Simulation summary

Formula & Space group & System & Method & Remark & Result \\
\hline
Ba2HfSe4 & I4/mmm & holes & r2SCAN + SOC & The undoped crystal's own electrons and holes change the coefficient by 10 μV/K or more up to 10¹⁸ per cm³ at 600 K and up to 10¹⁹ at 900 K, and the second set's often at heavier doping and lower temperature too. Those values, of which some even have their sign reversed, hang on the gap, and on giving electrons and holes the same relaxation time. r2SCAN usually makes a gap too narrow. HSE06 gives these bands a gap of 1.12 eV & Seebeck coefficient α for a doping density of 1e+18/cm³ at 300 K 593 μV K⁻¹; Seebeck coefficient α for a doping density of 1e+19/cm³ at 300 K 396 μV K⁻¹; Seebeck coefficient α for a doping density of 1e+20/cm³ at 300 K 212 μV K⁻¹; Seebeck coefficient α for a doping density of 1e+21/cm³ at 300 K 81 μV K⁻¹ \\
B3 Ca4 La1 O10 & Cm & - & r2SCAN meta-GGA & - & frequency ω of the strongest infrared-active mode 1248 cm⁻¹; integrated intensity of the strongest infrared absorption band 2971 km/mol; ΣI_IR 13645 km/mol; frequency of the highest polar LO mode 1354 cm⁻¹ \\
Ga1 N3 Zr4 & P6₃/mmc & - & r2SCAN meta-GGA & - & high-frequency edge of the phonon DOS 544 cm⁻¹; mean vibrational frequency 297 cm⁻¹; Debye temperature from the mean lattice vibrational frequency 570 K; widest phononic band gap 166 cm⁻¹; zero-point energy 55.2 meV per atom; specific heat capacity at constant volume c_V (T = 298 K) 0.345 J g⁻¹ K⁻¹ \\
Al1 H8 N4 Rb1 & P4/n & CB electrons & HSE06 + SOC & - & Seebeck coefficient α for a doping density of 1e+18/cm³ at 300 K -384 μV K⁻¹; Seebeck coefficient α for a doping density of 1e+19/cm³ at 300 K -195 μV K⁻¹; Seebeck coefficient α for a doping density of 1e+20/cm³ at 300 K -59 μV K⁻¹ \\